Simulation summary

Formula; Symmetry; Functional; Result
CuMgF5; C2/c; r²SCAN; "average QTAIM charge of Cu 1.81 e; average QTAIM charge of Mg 1.81 e; average QTAIM charge of F -0.72 e"
RbBi3O4Cl2; Amm2; r²SCAN; "average QTAIM charge of Rb 0.84 e; average QTAIM charge of Bi 1.89 e; average QTAIM charge of O -1.23 e; average QTAIM charge of Cl -0.79 e"